Compound & Space group & Case & Theory & Remark & Result \\
\hline
Y2Se3 & R-3c & - & MACE-MPA-0+D3(BJ) (machine-learned potential) & - & modulus of rigidity (Hill average) 20.22 GPa; Hill-averaged Young's modulus 54.48 GPa; stiffness matrix element C11 81.38 GPa; stiffness matrix element C12 49.46 GPa; stiffness matrix element C13 46.40 GPa; stiffness matrix element C33 87.85 GPa \\
AlAgZn & P-6m2, No. 187 & keeping the MgAgZn lattice & AM05 & - & electronic density of states near the Fermi level (within about 0.2 eV) 0.338 states/eV per atom; mean Fermi speed 9.173 10⁵ m/s \\
Ba3Fe2PbO9 & P-3m1, No. 164 & - & r2SCAN meta-GGA & not the ground state; without LO-TO splitting & highest-frequency Γ mode without LO–TO splitting 631 1/cm \\
NaYIn2Br6 & R3, No. 146 & - & HSE06 hybrid DFT & - & theoretical E_gap 4.23 eV \\